Computed values

formula	space group	system	functional	remark	maximum zone-center phonon frequency (no LO-TO splitting) [1/cm]
Cl2Zn	-	2D slab, under an in-plane biaxial strain of +0.75%	PBEsol+U	without LO-TO splitting	275
MoNb5W4	P4/mmm	-	HSE	without LO-TO splitting	265
Ir3Se2Te4	C2/m	-	GGA-PBEsol	without LO-TO splitting	236
Pd5Au	C2/m	-	PET-OMat-S (machine-learned potential)	without LO-TO splitting	202
Zr8CoNiGa2	P422	-	GGA-PBEsol	without LO-TO splitting	237
Cd3SSe3Sn	Cm	-	MACE-MPA-0 (machine-learned potential)	without LO-TO splitting	177
Al2Co8MoTi	P3m1	-	r²SCAN	doubtful; without LO-TO splitting	384
Ag6CaPb2	P4/mmm	-	GGA-PBEsol	without LO-TO splitting	161
Br4CN2S3	Pna2_1	at 1 GPa	r²SCAN+D3(BJ)	without LO-TO splitting	1342
FeGa4Ir3	Im-3m	-	PET-OMat-S (machine-learned potential)	without LO-TO splitting	241
HgO6Si2Zn	P3m1	-	MACE-MPA-0 (machine-learned potential)	without LO-TO splitting	928
Sc3As2Se	P-3m1	-	GGA-PBEsol	without LO-TO splitting	264
C2N2Se	Cmce	-	HSE06+D3(BJ)	without LO-TO splitting	2318
VFe2Ni5	I4/mmm	-	GGA-PBEsol	doubtful; without LO-TO splitting	307
Pd7PbSb2	Fmmm	-	GGA-PBEsol	doubtful: it relaxed to a cell whose proportions differ from the given one's by over 8%; without LO-TO splitting	210
Co2In	P6_3/mmc	-	GGA-PBEsol	without LO-TO splitting	272
Ba2Sc2O5	C2/m	-	MACE-MPA-0 (machine-learned potential)	without LO-TO splitting	580
CrF6Ga	R-3	-	GGA-PBEsol	without LO-TO splitting	637
AlNiTa6	Pm-3	-	GGA-PBEsol	without LO-TO splitting	313
C10H4Cl2N4Te4	P2_1/c	-	rVV10	without LO-TO splitting	3112
Al2Au2Ga	Cmc2_1	-	r²SCAN	without LO-TO splitting	302
scheelite-type O4RbRe	-	-	GGA-PBEsol	without LO-TO splitting	980
CGe8Si7	R3m	-	PET-OMat-S (machine-learned potential)	without LO-TO splitting	611
FeZn3Zr2	P6_3/mmc	-	r²SCAN	doubtful; without LO-TO splitting	284